Calculated properties

r2SCAN gives barium at the cesium position (Ba_Cs) in Cs1 I4 Rb1 Tl2 [P2/m] (substitution level 1/4) a lattice parameter a of 9.170 angstrom, a b-axis lattice constant of 5.256 angstrom, a c lattice constant of 8.646 angstrom, an average distance from the dopant site to its 6 nearest neighbors of 3.488 angstrom and a per-atom volume change ΔV/V0 of -0.825 %.
r2SCAN gives ruthenium at the germanium position (Ru_Ge) in pyrite-type GeN2 [Pa-3] (substitution level 1/16) a lattice parameter a of 4.696 angstrom, an average distance from the dopant site to its 6 nearest neighbors of 2.035 angstrom and a per-atom volume change ΔV/V0 of 0.849 %.
r2SCAN gives La3BiSe2 [P-3m1] a lattice parameter a of 4.464 angstrom and a c lattice constant of 10.83 angstrom.
r2SCAN gives palladium at the nickel position (Pd_Ni) (site 2 of 2) in Mg1 Ni2 O6 Sb1 [R3] (substitution level 1/8) a lattice parameter a of 5.095 angstrom, a c lattice constant of 13.86 angstrom, an average distance from the dopant site to its 6 nearest neighbors of 2.034 angstrom and a per-atom volume change ΔV/V0 of 1.786 %.
r2SCAN gives CaY2ZrAs4 [P2/m] a lattice parameter a of 6.996 angstrom, a b-axis lattice constant of 4.057 angstrom and a c lattice constant of 7.072 angstrom.
r2SCAN gives Sc2PtSn [P21/m] a lattice parameter a of 5.721 angstrom, a b-axis lattice constant of 4.414 angstrom, a c lattice constant of 7.116 angstrom, a mass density of 8.056 g/cm³, a mean NN distance of 2.806 angstrom and a lattice angle β of the conventional cell of 112.2 deg.
r2SCAN predicts that zinc at the tungsten position (Zn_W) in O3 W1 [P-42_1m] (substitution level 1/8) has a lattice parameter a of 7.604 angstrom, a c lattice constant of 3.896 angstrom, an average distance from the dopant site to its 6 nearest neighbors of 2.004 angstrom and a per-atom volume change ΔV/V0 of 0.973 %.
r2SCAN predicts that tellurium at the iodine position (Te_I) in I4 S1 Tl6 [P4/mnc] (substitution level 1/16) has a lattice parameter a of 9.298 angstrom, a c lattice constant of 9.791 angstrom, an average distance from the dopant site to its 6 nearest neighbors of 3.365 angstrom and a per-atom volume change ΔV/V0 of -0.858 %.
PBEsol predicts that Fe4 Hf5 Zn1 [P4/mmm] has a lattice parameter a of 3.112 angstrom, a c lattice constant of 15.87 angstrom, a mass density of 12.77 g/cm³, a mean NN distance of 2.697 angstrom and a separation of the closest pair of atoms of 2.681 angstrom.
r2SCAN predicts that tin at the indium position (Sn_In) (3-fold site) in In3 Ir1 [Cmcm] (substitution level 1/18) has a lattice parameter a of 4.014 angstrom, a b-axis lattice constant of 9.566 angstrom, a c lattice constant of 8.724 angstrom, an average distance from the dopant site to its 3 nearest neighbors of 2.761 angstrom and a per-atom volume change ΔV/V0 of 0.120 %.
PBEsol predicts that a (100) slab of As1 Rh1 V1 (~12 Å thick) (remark: doubtful) has a lattice parameter a of 3.856 angstrom, a b-axis lattice constant of 7.211 angstrom, a mean NN distance of 2.383 angstrom and a height difference Δz between the highest and lowest atoms of 10.24 angstrom.
r2SCAN predicts that Ga1 In3 Mg2 O8 [R-3m] has a lattice parameter a of 6.253 angstrom and a c lattice constant of 15.11 angstrom.
PBEsol gives Ca1 F6 Sb1 [R-3] a lattice parameter a of 6.018 angstrom, a c lattice constant of 14.83 angstrom, a mass density of 2.953 g/cm³, a mean NN distance of 2.065 angstrom and a separation of the closest pair of atoms of 2.039 angstrom.
PBEsol gives Hg substituting for Al in NiAl2O4 [I41/amd] (1 in 8) a lattice parameter a of 5.791 angstrom, a c lattice constant of 8.197 angstrom, an average distance from the dopant site to its 6 nearest neighbors of 2.256 angstrom and a per-atom volume change ΔV/V0 of 4.505 %.
r2SCAN gives In2 Mg1 Sr2 [P4/mbm] a lattice parameter a of 8.009 angstrom, a c lattice constant of 5.210 angstrom, a mass density of 4.265 g/cm³, a mean NN distance of 3.198 angstrom and a separation of the closest pair of atoms of 2.991 angstrom.
r2SCAN predicts that Sr2Ag4ZnAl3 [P-4m2] has a lattice parameter a of 4.567 angstrom and a c lattice constant of 10.55 angstrom.
r2SCAN+D3(BJ) gives Zn substituting for Ta in TaS2 [R-3m] (12.5% Zn) a lattice parameter a of 3.405 angstrom, a c lattice constant of 35.52 angstrom, an average distance from the dopant site to its 6 nearest neighbors of 2.469 angstrom and a per-atom volume change ΔV/V0 of 1.345 %.
r2SCAN predicts that gallium at the germanium position (Ga_Ge) (site 1 of 2) in Ge1 O4 Sn1 [Pmmm] (substitution level 1/8) has a lattice parameter a of 3.053 angstrom, a b-axis lattice constant of 6.508 angstrom, a c lattice constant of 6.541 angstrom, an average distance from the dopant site to its 6 nearest neighbors of 2.013 angstrom and a per-atom volume change ΔV/V0 of 0.649 %.
r2SCAN predicts that oxygen at the fluorine position (O_F) (5-fold site) in Cu1 F5 Fr2 [P4/mmm] (5% O-doped) (remark: doubtful: the cells may differ in a second way, such as a distortion that only some of them made, so their differences needn't come from the stated change) has a lattice parameter a of 6.490 angstrom, a c lattice constant of 4.311 angstrom, a mean dopant–nearest-neighbour distance of 1.747 angstrom and a per-atom volume change ΔV/V0 of 0.774 %.
r2SCAN predicts that C2 Si1 V3 [P6_3/mmc] has a lattice parameter a of 2.921 angstrom and a c lattice constant of 16.96 angstrom.
r2SCAN gives Al1 Cr3 Mn2 Se8 [R-3m] a lattice parameter a of 7.559 angstrom and a c lattice constant of 18.41 angstrom.
HSE06 gives oxygen at the fluorine position (O_F) in Al1 F6 Mn1 Tl1 [P312] (substitution level 1/18) a lattice parameter a of 5.289 angstrom, a c lattice constant of 6.114 angstrom, a mean dopant–nearest-neighbour distance of 1.745 angstrom and a per-atom volume change ΔV/V0 of -1.398 %.
PBEsol gives Mn5 O8 [R-3m] a lattice parameter a of 5.689 angstrom and a c lattice constant of 14.25 angstrom.
r2SCAN predicts that yttrium at the strontium position (Y_Sr) in Ba1 Ca3 Sr2 [P4/mmm] (substitution level 1/8) has a lattice parameter a of 4.676 angstrom, a c lattice constant of 13.68 angstrom, an average distance from the dopant site to its 14 nearest neighbors of 4.123 angstrom and a per-atom volume change ΔV/V0 of -2.765 %.
r2SCAN gives In1 Po1 Rb1 [P2_1/m] a lattice parameter a of 4.659 angstrom, a b-axis lattice constant of 5.542 angstrom, a c lattice constant of 10.06 angstrom, a mass density of 5.375 g/cm³, a mean NN distance of 3.253 angstrom and an average distance from Po to its 2 nearest neighbors of 3.064 angstrom.
r2SCAN predicts that sulfur at the arsenic position (S_As) in As1 In2 Sb1 [P4/nmm] (substitution level 1/8) has a lattice parameter a of 5.801 angstrom, a c lattice constant of 6.364 angstrom, an average distance from the dopant site to its 5 nearest neighbors of 2.837 angstrom and a per-atom volume change ΔV/V0 of 0.016 %.
r2SCAN+D3(BJ) predicts that P substituting for Se (next to 3 Ge) in SnGeS2Se2 [P3m1] (1 in 8) has a lattice parameter a of 3.641 angstrom, a c lattice constant of 11.91 angstrom, an average distance from the dopant site to its 3 nearest neighbors of 2.414 angstrom and a per-atom volume change ΔV/V0 of -0.765 %.
r2SCAN gives Al1 As5 Ga4 [Cm] a lattice parameter a of 6.943 angstrom, a b-axis lattice constant of 20.05 angstrom and a c lattice constant of 4.009 angstrom.
PBEsol gives Mn4 Nb1 P2 [P4_2/mnm] a lattice parameter a of 6.690 angstrom, a c lattice constant of 3.604 angstrom, a mass density of 7.714 g/cm³, a mean NN distance of 2.259 angstrom and a separation of the closest pair of atoms of 2.188 angstrom.
HSE06 predicts that silicon at the boron position (Si_B) in B1 H1 O4 Zn2 [P2_1] (12.5% Si-doped) has a lattice parameter a of 5.798 angstrom, a b-axis lattice constant of 4.964 angstrom, a c lattice constant of 7.168 angstrom, an average distance from the dopant site to its 3 nearest neighbors of 1.626 angstrom and a per-atom volume change ΔV/V0 of 1.305 %.
r2SCAN predicts that F2 H3 K5 [C2/m] has a lattice parameter a of 12.86 angstrom, a b-axis lattice constant of 3.883 angstrom, a c lattice constant of 9.512 angstrom, a mass density of 1.900 g/cm³, a mean NN distance of 2.709 angstrom and a lattice angle β of the conventional cell of 119.5 deg.
r2SCAN predicts that Ga1 Ni1 Sc1 [Imma] has a lattice parameter a of 5.083 angstrom, a b-axis lattice constant of 5.133 angstrom, a c lattice constant of 6.910 angstrom, a mass density of 6.388 g/cm³, a mean NN distance of 2.612 angstrom and an average distance from Ga to its 6 nearest neighbors of 2.521 angstrom.